Calculated properties

| compound | symmetry | system | method | remark | result |
|---|---|---|---|---|---|
| pseudomorphic Re/Ir(111) | - | - | r2SCAN+rVV10 | - | biaxial misfit strain (positive if stretched) (against its own hcp (0001)) -1.5 % |
| amorphous mixed oxide of indium, gallium and zinc in the atomic proportions 3:1:1 | - | O atom (bonded to 2 In and 1 Zn; 3.08 Å from the defect) at an O vacancy holding one H (charge -1; as H on metal; the missing O was bonded to 3 In and 1 Ga; nearest metals Ga at 1.4 Å, In at 2.0 Å, In at 2.5 Å, In at 3.6 Å and Ga at 3.9 Å) | r2SCAN | not checked against measurements; a learned potential made the glass; metals trap two of the electrons, and in HSE06 such forms are almost never as stable as charge +1; without the cell's charged background, about 0.2 eV higher per unit of positive charge; with the core hole its sign may differ | initial-state O 1s binding-energy shift (relative to its element's mean in the defect-free film) -0.24 eV; initial-state O 1s binding-energy shift (relative to the same atom without the defect) 0.13 eV |
| amorphous SiO$_{2}$ with a surface OH density of 4.1 nm⁻² | - | Ti atom (bonded to 4 F, and to 2 O of the surface) of intact adsorbed TiF4, surface coverage 0.69 nm⁻² | r2SCAN ΔSCF on r2SCAN+rVV10 geometries | not checked against measurements; one small patch, and a learned potential made the glass; the surface is metastable, as it has a lower form; less sure, as electrons probably drifted into a level that the hole pulls down; less sure for a transition metal in a compound | core-level Ti 2p3/2 binding-energy shift (relative to Ti bonded to 4 F in gaseous TiF4) -1.86 eV; final-state (screening) part of the Ti 2p3/2 shift (relative to Ti bonded to 4 F in gaseous TiF4) -1.38 eV |
| gallium(III) nitride | No. 186 | wurtzite, uniaxial tension along [10-10], all other stress components relaxed | PBEsol | - | true tensile stress (at 15% tensile strain) 35.6 GPa; true tensile stress (at 17.5% tensile strain) 38.2 GPa; true tensile stress (at 18.8% tensile strain) 38.4 GPa; true tensile stress (at 20% tensile strain) 38.4 GPa; true tensile stress (at 21.2% tensile strain) 36.9 GPa; true tensile stress (at 22.5% tensile strain) 32.5 GPa |
| gaseous SnF | - | name: tin monofluoride | B2GP-PLYP-D3(BJ)//ωB97X-D3(BJ) | not checked against measurements | vertical ionization energy 7.27 eV; adiabatic ionization energy 7.21 eV; vertical electron affinity 0.97 eV; adiabatic electron affinity 1.05 eV; anion vertical detachment energy 1.10 eV |
| Ag$_{2}$LaSi$_{2}$ | No. 139 | DFT-r2SCAN optimised crystal structure | r2SCAN with spin–orbit coupling | - | product ρλ of resistivity and mean free path (constant mean free path, along a) 21.6 ×10⁻¹⁶ Ω m²; product ρλ of resistivity and mean free path (constant mean free path, along c) 18.6 ×10⁻¹⁶ Ω m²; product ρλ of resistivity and mean free path (constant mean free path, from the conductivity's mean over directions) 20.5 ×10⁻¹⁶ Ω m² |
| RuAl(110) (clean surface) | - | surface Al atom (bonded to 6 Ru and 2 Al, and to F of the adsorbate; level with the adsorbate-free surface's top heavy atom; one of 2 alike) beside reacted F2 (split into 2 × F (on Al and Ru)), surface coverage 1.00 nm⁻² | RPBE ΔSCF on r2SCAN+rVV10 geometries | its lab check passed, but had no case like this; other products may be lower | core-level Al 2p3/2 binding-energy shift (relative to the substrate's own line) 0.67 eV |
| zb-Al$_{0.83}$Sc$_{0.17}$N:O (12.5% of anion sites) with compensating cation vacancies (4.17% of cation sites) | - | unstressed, disorder represented by a single Al$_{38}$Sc$_{8}$N$_{42}$O$_{6}$ quasirandom cell | r2SCAN+rVV10 | - | effective coordination number of Al 4.0; mean bond length of Al 1.888 Å; effective coordination number of Sc 4.1; mean bond length of Sc 2.069 Å; effective coordination number of N 3.8; mean bond length of N 1.912 Å |
| reaction Ru(C2H5)Cp(CO)* → Ru(C2H5)(CO)* + (Cp)* on Ru(10-11) | - | - | rev-vdW-DF2 | this method puts whole depositions too far uphill; a bond is so stretched that an adsorbate may be little more than its pieces | reaction energy (each species adsorbed separately) -0.43 eV |
| amorphous InGaZnO4 (cooled at 3 K/ps) | - | Ga atom (bonded to 4 O; 3.03 Å from the defect) at interstitial H (charge +1; as a hydroxyl; nearest metals Ga at 2.3 Å, Ga at 2.4 Å, In at 2.6 Å, Ga at 3.0 Å and Ga at 3.0 Å) | r2SCAN | such values missed their lab check; a learned potential made the glass | quadrupole coupling C_Q of ⁷¹Ga -11.9 MHz; field-gradient asymmetry η 0.58 |
| bilayer of α-In2Se3-type In2S3 (fourfold side down) sliding from AbBcA BcCaB to AbBcA CaAbC stacking | - | atomic planes listed from the bottom, A/B/C for anions and a/b/c for cations | rev-vdW-DF2 | not checked against measurements; a layer's own planes slip at some shifts, so it may keep its form only by symmetry | lattice constant (fixed at the lone layer's) 3.891 Å |
| cobalt | No. 194 | interstitial S atom at a basal edge dislocation with b = 1/3⟨11-20⟩, b = 1/3⟨11-20⟩, line direction ⟨1-100⟩, slip plane (0001), one defect per 8.7 Å of dislocation line | RPBE | the same calculation in r2SCAN missed its lab check in other metals | binding energy to the dislocation (positive if they attract) 1.80 eV |